Simulation summary

MgAl2O4 in P21/m / DFT-r2SCAN / net magnetization 0.0 μB per atom
ZnIn₂SeS₃ in P2/m / r2SCAN+rVV10 / net magnetization 0.0 μB per atom
Ba₂MgCd₆ in P3̄m1 / DFT-r2SCAN / net magnetization 0.0 μB per atom
HfV₂O₆ in C2/m / DFT-HSE06 (remark: the magnetic order is undecided) / net magnetization 0.0 μB per atom
Li2SrSiO4 in I-42m / DFT-r2SCAN / net magnetization 0.0 μB per atom
Na₃Lu(PO₄)₂ in Pnnm / r2SCAN0 / net magnetization 0.0 μB per atom
AgCNO in Cmcm / rev-vdW-DF2 / net magnetization 0.0 μB per atom
In2AsP in P-4m2 / DFT-r2SCAN / net magnetization 0.0 μB per atom
Pr₃Cu₄Sn₄ in Immm / DFT-r2SCAN (remark: 4f moments left out) / net magnetization 0.0 μB per atom
CuSiPS in R3m / HSE06+D3 / net magnetization 0.0 μB per atom
IrAl₅ in I4/mcm / DFT-r2SCAN / net magnetization 0.0 μB per atom
Pt2ZnGa in P4/mmm / r2SCAN+rVV10 / net magnetization 0.0 μB per atom
Zn₂GeS₄ in I4̄2m / DFT-r2SCAN / net magnetization 0.0 μB per atom
Sc₂Ni₃Be in R3̄m / DFT-r2SCAN / net magnetization 0.0 μB per atom
Sr₃P₂ (strontium phosphide) in I4̄2d / r2SCAN+rVV10 / net magnetization 0.0 μB per atom
TaNb₂C₂ in C2/c / DFT-r2SCAN / net magnetization 0.0 μB per atom
α-Hg in R-3m / vdW-DF-cx / net magnetization 0.0 μB per atom
KNdZnTe₃ in Cmcm / r2SCAN+rVV10 (remark: 4f moments left out) / net magnetization 0.0 μB per atom
SnSe (tin selenide) in Pnma / HSE06+D3 / net magnetization 0.0 μB per atom
skippenite (Bi₂TeSe₂) in R3̄m / HSE06+D3 / net magnetization 0.0 μB per atom
La₃Ga₃Al in C2/m / r2SCAN+rVV10 / net magnetization 0.1 μB per atom
Dy₂Zr₂O₇ pyrochlore / DFT-HSE06 (remark: 4f moments left out) / net magnetization 0.0 μB per atom
SrSn3Te4 in R-3m / r2SCAN+rVV10 / net magnetization 0.0 μB per atom
ZnGaSbTe in R3m / HSE06+D3 / net magnetization 0.0 μB per atom